Q: What does r2SCAN give for a defect pair of a Sn vacancy and substitutional Zr on the Sn site (VSn–ZrSn) in rutile tin dioxide (P42/mnm) (at the lowest point of the migration energy curve) (remark: not checked against measurements)?
A: The algebraically smallest eigenvalue of P_ij, the elastic dipole tensor, in the -4 charge state with E_F at the valence-band edge (positive if the crystal expands) is 14.4 eV, the intermediate principal value of the elastic dipole tensor (positive = expansive) for charge state -4, Fermi level at the VBM is 19.5 eV and the P_1 in the -4 charge state for E_F = E_v (elastic dipole principal values ordered P_1 ≥ P_2 ≥ P_3, positive for dilatation of the crystal) is 20.3 eV.

Task: estimate the DD-r2SCAN result for a defect pair of a Si self-interstitial and a substitutional Bi dopant (Si_i–Bi_Si) in c-silicon (minimum-energy configuration at every charge state).
Answer: algebraically smallest eigenvalue of P_ij, the elastic dipole tensor, in the -1 charge state with E_F at the valence-band edge (positive if the crystal expands) 6.7 eV, intermediate principal value of the elastic dipole tensor (positive = expansive) for charge state -1, Fermi level at the VBM 7.2 eV and P_1 in the -1 charge state for E_F = E_v (elastic dipole principal values ordered P_1 ≥ P_2 ≥ P_3, positive for dilatation of the crystal) 32.5 eV

Task: estimate the PBEsol result for a Ti interstitial (Ti_i) in hafnon (hafnium silicate) (at the lowest point of the migration energy curve) (remark: depends on the cell's size; a rival form or path lies close; not checked against measurements).
Answer: algebraically smallest eigenvalue of P_ij, the elastic dipole tensor, in the +4 charge state with E_F at the valence-band edge (positive if the crystal expands) 14.4 eV, intermediate principal value of the elastic dipole tensor (positive = expansive) for charge state +4, Fermi level at the VBM 22.0 eV and P_1 in the +4 charge state for E_F = E_v (elastic dipole principal values ordered P_1 ≥ P_2 ≥ P_3, positive for dilatation of the crystal) 26.0 eV

Task: estimate the r2SCAN result for a defect pair of substitutional S on the O site and substitutional Hf on the Si site (SO–HfSi) in quartz (silica) (P3221) (minimum-energy configuration at every charge state) (remark: the supercell may bias an open shell's anisotropy; not checked against measurements).
Answer: algebraically smallest eigenvalue of P_ij, the elastic dipole tensor, in the +1 charge state with E_F at the valence-band edge (positive if the crystal expands) -1.0 eV, intermediate principal value of the elastic dipole tensor (positive = expansive) for charge state +1, Fermi level at the VBM 4.4 eV and P_1 in the +1 charge state for E_F = E_v (elastic dipole principal values ordered P_1 ≥ P_2 ≥ P_3, positive for dilatation of the crystal) 14.5 eV

Q: What does r2SCAN give for a defect pair of substitutional S on the O site and substitutional Na on the Zn site (SO–NaZn) in wurtzite zinc oxide (P63mc) (minimum-energy configuration at every charge state) (remark: the pair may not be bound; not checked against measurements)?
A: The algebraically smallest eigenvalue of P_ij, the elastic dipole tensor, in the -1 charge state with E_F at the valence-band edge (positive if the crystal expands) is 12.0 eV, the intermediate principal value of the elastic dipole tensor (positive = expansive) for charge state -1, Fermi level at the VBM is 14.3 eV and the P_1 in the -1 charge state for E_F = E_v (elastic dipole principal values ordered P_1 ≥ P_2 ≥ P_3, positive for dilatation of the crystal) is 14.3 eV.

Q: What does r2SCAN give for a defect pair of an O vacancy and substitutional N on the O site (VO–NO) in rhombohedral lanthanum aluminate (minimum-energy configuration at every charge state) (remark: rough, as the host's stress is far from linear; the supercell may bias an open shell's anisotropy; not checked against measurements)?
A: The lowest eigenvalue of the elastic dipole tensor in charge state 0 (positive for lattice expansion) is -2.6 eV, the median of the three elastic dipole tensor eigenvalues for the defect with charge 0 (positive when the crystal tends to expand) is 2.7 eV and the maximum eigenvalue of the elastic dipole tensor P_ij for q = 0 (positive = expansive) is 4.6 eV.

Q: What does r2SCAN give for a defect pair of substitutional W on the Hf site and substitutional Al on the Hf site (WHf–AlHf) in HZO (Pc) (alloy with ordered site occupancies, energetically preferred defect structure taken separately for each charge) (remark: the supercell may bias an open shell's anisotropy; not checked against measurements)?
A: The algebraically smallest eigenvalue of P_ij, the elastic dipole tensor, in the -1 charge state with E_F at the valence-band edge (positive if the crystal expands) is -9.4 eV, the intermediate principal value of the elastic dipole tensor (positive = expansive) for charge state -1, Fermi level at the VBM is -8.6 eV and the P_1 in the -1 charge state for E_F = E_v (elastic dipole principal values ordered P_1 ≥ P_2 ≥ P_3, positive for dilatation of the crystal) is -1.1 eV.

Task: estimate the r2SCAN result for a defect pair of a substitutional O dopant and a substitutional Be dopant (OC–BeC) in carbon (Fd-3m) (minimum-energy configuration at every charge state).
Answer: algebraically smallest eigenvalue of P_ij, the elastic dipole tensor, in the -2 charge state with E_F at the valence-band edge (positive if the crystal expands) 5.9 eV, intermediate principal value of the elastic dipole tensor (positive = expansive) for charge state -2, Fermi level at the VBM 8.3 eV and P_1 in the -2 charge state for E_F = E_v (elastic dipole principal values ordered P_1 ≥ P_2 ≥ P_3, positive for dilatation of the crystal) 39.2 eV